DFT results

We ran DFT (r2SCAN) on interstitial Au in Ta3N5 in Cmcm and found that its r$_{min}$(Au–N), charge state q = +3 is 2.10 Å and its r$_{min}$(Au–N), charge state q = +1 is 2.11 Å.